Simulation summary

HSE06 gives Ti2HfGeO8 in Cmmm a calculated direct gap Eg,dir of 3.478 eV. LDA gives TlRbKI3 in C2/c a calculated bandgap energy of 3.09 eV. r2SCAN predicts that Li5LuF8 in I-4m2 has a lowest optical phonon frequency at Γ (imaginary shown as negative) of 71.80 cm^-1. N12 gives Al3AgFeMn in I4/mmm a formation enthalpy of -0.28 eV per atom. PBEsol gives Pt2Rb3KH4 in P-4m2 (ε_[100] = -2.4%, uniaxial) an εs of 7.1. MACE-MPA-0 (machine-learned potential) gives Zn2SO in Pm a polycrystalline shear wave velocity of 2.648 km s⁻¹ and a θD^el of 351.8 K. r2SCAN gives Al4InRhY in P4/mmm an atomic volume of 18.8 Å3/atom. PET-OMat-S (machine-learned potential) gives Al3CuBa in I4mm (remark: without LO-TO splitting) an ω_max(Γ) of 262 cm^-1. PBEsol gives ZnPdPtZr in Imm2 an atomic volume of 16.1 Å3/atom. revTPSS gives Mg6S5 in C2/m (remark: doubtful: it includes the strain energy of another functional's geometry) a formation enthalpy of -1.30 eV per atom. rev-vdW-DF2 gives Al2S2IBr in Cm ([010]–[100] shear strain: +2.4%) a lowest optical phonon frequency at Γ (imaginary shown as negative) of 36.51 cm^-1. HISS predicts that PtTiHfSe6 in P3m1 (remark: doubtful) has a calculated direct gap Eg,dir of 0.861 eV. HSE06+BSE predicts that 2H-SiC in P63mc (+0.75% biaxial strain in the (11-20) plane) has a refractive index at 589 nm including excitonic effects of 2.741. Measurements on unstrained SiC (2H, P63mc) find a refractive index of 2.6686 (at 500 nm). r2SCAN gives GaInN2 in P2/m (remark: without LO-TO splitting) an ω_max(Γ) of 664 cm^-1. PBEsol gives Cu2Hf in P6/mmm ((0001) biaxial strain, ε = +0.75%) (remark: doubtful) a strain-induced change in total energy of 1.423 meV/atom. r2SCAN gives Sn3TiS8 in R-3m a formation enthalpy of -0.72 eV per atom.